At the PET-OMAD-S (machine-learned potential) level, Ta6AlSnC4 (tantalum aluminum tin carbide) (space group P-6m2, #187) (remark: without LO-TO splitting) shows an ω_max(Γ) of 643 cm^-1.
At the MACE-MPA-0 (machine-learned potential) level, yttrium orthoaluminate (space group I4/mcm, #140) (remark: without LO-TO splitting) shows an ω_max(Γ) of 771 cm^-1.
According to PET-OMat-S (machine-learned potential), YCoGe5 (yttrium cobalt germanide) (space group P4/mmm, #123) (remark: without LO-TO splitting) has an ω_max(Γ) of 220 cm^-1.
According to PET-OMAD-S (machine-learned potential), LiMgAs (lithium magnesium arsenide) (space group Pnma, #62) (remark: without LO-TO splitting) has an ω_max(Γ) of 387 cm^-1.